Simulation summary

monoclinic Cr$_{2}$Ag$_{2}$SbS$_{6}$ (C2/m), (010) surface, film thickness 16.1 Å | DFT (LDA) (remark: doubtful: it includes the strain energy of another functional's geometry) | surface energy γ 0.66 J m⁻²
orthorhombic SrCaGaSi (Amm2), Na incorporated on the Ca sublattice, substitution level 1/7 | DFT-PBEsol (remark: doubtful: it relaxed to a cell whose proportions differ from the given one's by over 8%) | energy of substitution 1.07 eV
rhombohedral Sc$_{6}$InN$_{7}$ (R-3) | GW (G0W0@r²SCAN) | calculated widest gap in the density of states around E$_{F}$ 1.658 eV | calculated highest occupied to lowest unoccupied eigenvalue gap 1.658 eV
tetragonal Hg$_{2}$SSe (I-42d) | MACE-MPA-0 (machine-learned potential) | formation energy from the elements -0.18 eV per atom
rhombohedral FeCo$_{3}$ (R-3m), neutral Fe vacancy defect, calculated in a cell of 36 atoms | BEEF-vdW | electronic DOS in a window of about ±0.4 eV centered on the Fermi energy 1.080 states/eV per atom | spin polarization near the Fermi level -62.78 % | max. atomic spin moment m$_{s}$ 2.533 Bohr magnetons
rhombohedral Ga$_{2}$Al$_{3}$N$_{5}$ (R3m), Zn incorporated on the Al sublattice (site 1 of 3), substitution level 1/21 | DFT-r2SCAN (remark: doubtful: the moment doesn't fit the electron count, so bands are partly filled on this k-mesh) | net spin magnetic moment per cell 0.571 Bohr magnetons | max. atomic spin moment m$_{s}$ 0.142 Bohr magnetons
rhombohedral BaZrP$_{2}$ (R-3m), neutral interstitial Li, 28-atom supercell, elemental reference states | DFT (LDA) (remark: doubtful: it includes the strain energy of another functional's geometry) | E$_{f}$ -0.59 eV
VMo2CrN4 (P-6m2) | r²SCAN+rVV10 | formation energy from the elements -0.77 eV per atom
orthorhombic TlCuHfS$_{3}$ (Cmcm), P incorporated on the S sublattice (3-fold site), substitution level 1/18 | DFT-r2SCAN | unit-cell parameter a 3.687 Å | cell length b 14.35 Å | lattice parameter c 9.772 Å | average distance from the dopant site to its 3 nearest neighbors 2.476 Å | relative change in volume per atom 0.378 %
HfCoSi (Pnma), (010) surface, 9.5 Å film | DFT-HSE06 | calculated band gap E$_{g}$ 0.00 eV
Al2InGa3PAs5 (R3) | DFT-HSE06 (remark: doubtful) | calculated band gap E$_{g}$ 1.40 eV
Mg3ZnO4 (R3m), N substituting for O (site 1 of 8), 4.17% N | PBEsol+SOC | net spin magnetic moment per cell 1.001 Bohr magnetons | max. atomic spin moment m$_{s}$ 0.343 Bohr magnetons | magnitude of the largest atomic orbital magnetic moment 0.005 Bohr magnetons
triclinic MnTiVSe$_{4}$ (P1), Sn incorporated on the Ti sublattice, substitution level 1/4 | DFT-PBEsol (remark: doubtful: it relaxed to a cell whose proportions differ from the given one's by over 8%) | electronic DOS in a window of about ±0.4 eV centered on the Fermi energy 0.501 states/eV per atom | net spin magnetic moment per cell 0.045 Bohr magnetons | max. atomic spin moment m$_{s}$ 3.880 Bohr magnetons
tetragonal TaCo$_{3}$ (I4/mmm) | HISS | net spin moment 0.97 μB per atom
orthorhombic SrMgAu (Pnma) | DFT-HSE06 (remark: doubtful: it includes the strain energy of another functional's geometry) | formation energy from the elements -0.58 eV per atom
hexagonal Nb$_{2}$PtGa$_{3}$ (P6$_{3}$/mmc) | DFT-PBEsol | elastic constant C$_{33}$ 342.0 GPa | elastic constant C$_{44}$ 84.95 GPa | ν (Hill average) 0.294 | longitudinal acoustic velocity (polycrystalline average) 5.347 km/s | polycrystalline transverse sound velocity 2.886 km/s | Debye temperature (elastic) 386.6 K
triclinic Pb$_{7}$SnSe$_{8}$ (P-1), neutral Se vacancy defect (site 3 of 4), 32-atom supercell, elemental reference states | r²SCAN+rVV10+SOC (remark: doubtful: it includes the strain energy of another functional's geometry) | E$_{f}$ 2.29 eV
α-RhBi$_{2}$, (001) surface, film thickness 6.2 Å | DFT-HSE06 | vacuum work function 3.86 eV
trigonal InAl$_{2}$NAs$_{2}$ (P3m1), (11-20) surface, film thickness 5.8 Å | r²SCAN+rVV10 | surface energy γ 0.97 J m⁻²
orthorhombic Sr$_{2}$Cu$_{3}$O$_{5}$ (Cmmm), Br incorporated on the O sublattice (site 1 of 3), 10% Br doping | r²SCAN+SOC | electronic DOS in a window of about ±0.4 eV centered on the Fermi energy 0.176 states/eV per atom
hexagonal CaPtGa (P-6m2), neutral Ca vacancy defect, 36-atom supercell, elemental reference states | DFT-r2SCAN | E$_{f}$ 3.26 eV
monoclinic LiSeAsS (Cm) | DFT-r2SCAN | formation energy from the elements -0.69 eV per atom
Pt4Ni5 (C2/m) | DFT-PBEsol | longitudinal acoustic velocity (polycrystalline average) 4.849 km/s | polycrystalline transverse sound velocity 2.409 km/s | Debye temperature (elastic) 345.6 K
hexagonal La$_{3}$AgSnSe$_{7}$ (P6$_{3}$) | DFT-PBEsol | unit-cell parameter a 10.75 Å | lattice parameter c 6.180 Å; vs expt.: a = 10.805, c = 6.246 Å (hexagonal, single crystal)